Simulation summary

diamond cubic silicon, single vacancy; HSE06 hybrid DFT (remark: the host may rearrange around v_Si(-2); shallow levels aren't counted); lowest stable charge state -2 e
m-hafnium oxide, In-on-Hf substitution neighboring a Li interstitial defect; HSE06 hybrid DFT (remark: some electrons of In_Hf–Li_i(-2) may be the host's own; shallow levels aren't counted); lowest stable charge state -2 e
HfZrO4 (Pc), interstitial O next to interstitial O, an ordered alloy; HSE06 hybrid DFT (remark: O_i–O_i(-4) may not be converged; shallow levels aren't counted); lowest stable charge state -4 e
quartz (silica) (P3_221), C-on-Si substitution neighboring a Mg-on-Si substitution; HSE06 hybrid DFT (remark: C_Si–Mg_Si can rearrange into a lower defect; shallow levels aren't counted); lowest stable charge state -2 e